Q: What does DFT (r2SCAN) give for orthorhombic Rb<sub>2</sub>TiF<sub>5</sub>(100) (Immm, no. 71) (10.0 Å film) (remark: doubtful: the cells may differ in a second way, such as a distortion that only some of them made, so their differences needn't come from the stated change)?
A: The theoretical band-gap energy is 0.4 eV.

Q: What does hybrid DFT (HSE06) give for quaternary Heusler MnRhCoSn(110) (8.6 Å film)?
A: The theoretical band-gap energy is 0.0 eV.

Task: estimate the DFT (r2SCAN) result for a film, in (110) orientation, of WRh<sub>8</sub> (about 11 Å thick ({100} on the underlying cubic axes)).
Answer: theoretical band-gap energy 0.0 eV

Q: What does hybrid DFT (HSE06) give for orthorhombic BaMgSnAs<sub>2</sub>(100) (Cmc2<sub>1</sub>, no. 36) (4.5 Å film)?
A: The theoretical band-gap energy is 1.9 eV.

Q: What does hybrid DFT (HSE06) give for orthorhombic LaSeCl (Pnma, no. 62)?
A: The theoretical band-gap energy is 2.1 eV.

Q: What does DFT (r2SCAN) give for cubic Hf<sub>6</sub>Al<sub>2</sub>N (Fm-3m, no. 225)?
A: The theoretical band-gap energy is 0.0 eV.

Task: estimate the hybrid DFT (HSE06) result for monoclinic Ba<sub>3</sub>Ga<sub>2</sub>(110) (C2/c, no. 15) (12.3 Å film).
Answer: theoretical band-gap energy 0.0 eV

Q: What does rVV10 give for monoclinic Hf<sub>2</sub>VS<sub>4</sub>Se<sub>2</sub> (C2/m, no. 12)?
A: The theoretical band-gap energy is 0.0 eV.

Q: What does DFT (r2SCAN) give for tetragonal Fe<sub>5</sub>Co<sub>3</sub>Pd<sub>2</sub>(110) (P4/mmm, no. 123) (7.7 Å film)?
A: The theoretical band-gap energy is 0.0 eV.

Task: estimate the hybrid DFT (HSE06) result for monoclinic ordered Rb<sub>0.5</sub>K<sub>0.5</sub>BiO<sub>2</sub> (C2, no. 5).
Answer: theoretical band-gap energy 3.0 eV

Task: estimate the HISS+SOC result for a 2D slab of rhombohedral UO<sub>2</sub>F<sub>2</sub> (R-3m, no. 166) (1 layer).
Answer: theoretical band-gap energy 6.0 eV

Q: What does hybrid DFT (HSE06) give for orthorhombic Mg<sub>2</sub>YIn<sub>3</sub>(100) (Cmmm, no. 65) (4.5 Å film)?
A: The theoretical band-gap energy is 0.0 eV.